1. gaseous IrCp(CO)2, name: dicarbonyl(cyclopentadienyl)iridium: binary-encounter-Bethe (BEB) theory on G0W0 levels//ωB97X-D3(BJ) (remark: not checked against measurements) σ_ion (total, electron impact, 8 eV) 0.0845 Å², σ_ion (total, electron impact, 10 eV) 0.817 Å², σ_ion (total, electron impact, 12 eV) 2.19 Å², σ_ion (total, electron impact, 15 eV) 4.45 Å², σ_ion (total, electron impact, 20 eV) 9.33 Å², σ_ion (total, electron impact, 30 eV) 16.7 Å²